Computed values

Q: What does DFT-r2SCAN give for a N–Fe defect pair (N_i–Fe_Ga) in GaN (charge -1, Cs symmetry, local vibrational mode: the highest of 3, mainly a stretch of N-N)?
A: The harmonic vibrational frequency is 1141 1/cm, the harmonic vibrational frequency with the defect's ¹⁴N replaced by ¹⁵N is 1123 1/cm and the harmonic wavenumber ν̃ with one nitrogen-14 atom 1.40 Å from the defect's nitrogen replaced by nitrogen-15 is 1123 1/cm.

Q: What does r2SCAN+rVV10 give for the band of the skeletal bend at C bonded to three C and Hf (mixed with the C-C stretch of CH3 bonded to C; 4 modes per cell) at the reacting site after the step O-H* + Hf(MeCp)2Me(OMe) → O-Hf(MeCp)2(OMe)* + CH4 on α-cristobalite SiO2(101) with 4.9 single silanols per nm² (1.6 nm² cell) (remark: such values missed their lab check in r2SCAN+rVV10; the product may have lower forms)?
A: The intensity-weighted mean harmonic frequency is 635 1/cm and the ω_harm (D in place of H) is 567 1/cm.

Q: What does rev-vdW-DF2 give for the band of the Si-C stretch of CH2 bonded to C and Si (mixed with the skeletal bend at Si bonded to C, two Cl and Si; one mode per cell) at the reacting site after the step Si-H* + Si(nPr)Cl3 → Si-Si(nPr)Cl2* + HCl on (2×1)-reconstructed Si(100) surface with each dimer atom capped by a single H (in-plane cell area of 1.2 nm²) (remark: the product may have lower forms)?
A: The harmonic frequency is 718 1/cm.

Q: What does PBEsol at r2SCAN's lattice give for a Ge–C defect pair (GeGa–CO) in beta-Ga2O3 (charge -1, at a 4-fold site of O and a 4-fold site of Ga, Cs symmetry, local vibrational mode: the only one, mainly a stretch of Ge-C) (remark: its lab check passed, but had no case like this)?
A: The harmonic vibrational frequency is 926 1/cm.

Q: What does DFT-PBEsol give for the band of the O-H stretch of hydrogen-bonded OH bonded to two Hf (the 3rd highest in wavenumber of 3 such; one mode per cell) at the reacting site after the step (O)2HfCl2* + H2O → (O)2HfCl(OH)* + HCl (earlier: HfCl4 binds at O-H and loses Cl as HCl, then the grafted group loses Cl as HCl to another O-H) on hydroxylated (-111) surface of monoclinic HfO2 with 2.3 terminal OH/nm² and 2.3 bridging OH/nm² (in-plane cell area of 1.3 nm²) (remark: such values missed their lab check in r2SCAN+rVV10; the product may have lower forms)?
A: The harmonic frequency is 2645 1/cm.

Q: What does DFT-PBEsol give for the band of the bend of OH bonded to two Al (the 3rd highest in wavenumber of 3 such; one mode per cell) at the reacting site after the step O-H* + Hf(OMe)4 → O-Hf(OMe)3* + MeOH on hydroxylated α-Al2O3(0001) with a bridging OH density of 15.3 nm⁻² (in-plane cell area of 1.4 nm²) (remark: such values missed their lab check in r2SCAN+rVV10; the product may have lower forms)?
A: The harmonic frequency is 1036 1/cm.

Task: estimate the HSE06-D3(BJ) result for the band of the bend of NH bonded to Al and Hf (the higher in wavenumber of 2 such; one mode per cell) at the reacting site after the step N-H* + HfCl4 → N-HfCl3* + HCl on NH2/H-terminated AlN(10-10) (one NH2 on each surface Al, one H on each surface N) (in-plane cell area of 0.9 nm²) (remark: the product may have lower forms).
Answer: harmonic frequency 995 1/cm

Q: What does rev-vdW-DF2 give for the band of the twist of NH2 bonded to two Si (mixed with the Mo-N stretch of N bonded to Mo and Si; the higher in wavenumber of 2 such; one mode per cell) at the reacting site after the step N-MoF5* + N2H4 → N-MoF4(NHNH2)* + HF (earlier: MoF6 binds at N-H and loses F as HF; one surface proton had also moved) on β-Si3N4(0001) with 6.0 NH2 and 6.0 NH per nm² (1.5 nm² cell) (remark: such values missed their lab check in r2SCAN+rVV10; the product may have lower forms)?
A: The harmonic frequency is 1109 1/cm.

Task: estimate the HSE06 at r2SCAN's lattice result for Cl on C's site next to interstitial H in 4H-SiC [P63mc] (4H polytype, charge +2, Cs symmetry, local vibrational mode: the highest of 3, mainly a stretch of Si-H) (remark: the structure may be metastable in r2SCAN).
Answer: harmonic vibrational frequency 2320 1/cm

Task: estimate the rev-vdW-DF2 result for the band of the rock of SH2 bonded to Zn (mixed with the bend of SH bonded to Zn; the lower in wavenumber of 2 such; 3 modes per cell) on zincblende ZnS(110) surface with one H2S adsorbed per surface Zn atom and 1/3 of the molecules dissociated to SH + H (in-plane cell area of 1.2 nm²).
Answer: intensity-weighted mean harmonic frequency 592 1/cm

Q: What does r2SCAN+rVV10 give for the band of the antisymmetric Ru-O stretch of O bonded to three Ru (8 modes per cell) on Ru(0001), with a quarter layer of O in hcp hollows (2×2) (in-plane cell area of 1.0 nm²) (remark: such values missed their lab check in r2SCAN+rVV10)?
A: The intensity-weighted mean harmonic frequency is 419 1/cm.

Q: What does DFT-r2SCAN give for B on Ga's site next to interstitial H in zinc-blende GaAs [F-43m] (charge 0, C3v symmetry, local vibrational mode: the highest of 4, mainly a stretch of B-H)?
A: The harmonic vibrational frequency is 2033 1/cm, the harmonic mode frequency ω (64-site supercell, Brillouin zone sampled at one point) is 2002 1/cm, the harmonic vibrational frequency of the deuterated defect (H → D) is 1493 1/cm and the ω_harm (defect B: ¹¹B → ¹⁰B) is 2041 1/cm.

Task: estimate the PBEsol at r2SCAN's lattice result for an O–O defect pair (O_i–O_i) in monoclinic ZrO2 (charge +2, C1 symmetry, local vibrational mode: the highest of 2, mainly a stretch of O-O) (remark: its lab check passed, but had no case like this).
Answer: harmonic vibrational frequency 887 1/cm

Q: What does ωB97X-D3(BJ) give for gaseous RuH2Cl⁻ (triplet, anion of: chlorodihydridoruthenium)?
A: The harmonic wave number ν̃ of vibration 1 of 6 in order of increasing energy is 158 1/cm, the harmonic wave number ν̃ of vibration 2 of 6 in order of increasing energy is 272 1/cm, the harmonic wave number ν̃ of vibration 3 of 6 in order of increasing energy is 280 1/cm, the harmonic wave number ν̃ of vibration 4 of 6 in order of increasing energy is 707 1/cm, the harmonic wave number ν̃ of vibration 5 of 6 in order of increasing energy is 1894 1/cm and the harmonic wave number ν̃ of vibration 6 of 6 in order of increasing energy is 2015 1/cm.

Q: What does HSE06 at r2SCAN's lattice give for a S–C defect pair (SP–CP) in InP (charge 0, Cs symmetry, local vibrational mode: the 2nd highest of 3)?
A: The harmonic mode frequency ω (64-site supercell, Brillouin zone sampled at one point) is 537 1/cm.

Task: estimate the HSE06 at r2SCAN's lattice result for a H–Ta defect pair (H_i–Ta_Hf) in HfZrO4 [Pc, monoclinic] (polar orthorhombic phase, Hf and Zr in alternate (001) planes, charge -2, C1 symmetry, local vibrational mode: the 3rd highest of 3).
Answer: harmonic vibrational frequency 856 1/cm

Task: estimate the ωB97X-D3(BJ) result for gaseous NbH3 (name: niobium trihydride) (remark: a structure keeps a stray imaginary mode).
Answer: harmonic wave number ν̃ of vibration 2 of 6 in order of increasing energy 736 1/cm, harmonic wave number ν̃ of vibration 3 of 6 in order of increasing energy 736 1/cm, harmonic wave number ν̃ of vibration 4 of 6 in order of increasing energy 1727 1/cm, harmonic wave number ν̃ of vibration 5 of 6 in order of increasing energy 1727 1/cm and harmonic wave number ν̃ of vibration 6 of 6 in order of increasing energy 1788 1/cm

Q: What does ωB97X-D3(BJ) give for gaseous MoOF⁻ (triplet, anion of: fluorooxomolybdenum)?
A: The harmonic wave number ν̃ of vibration 1 of 3 in order of increasing energy is 144 1/cm, the harmonic wave number ν̃ of vibration 2 of 3 in order of increasing energy is 570 1/cm and the harmonic wave number ν̃ of vibration 3 of 3 in order of increasing energy is 993 1/cm.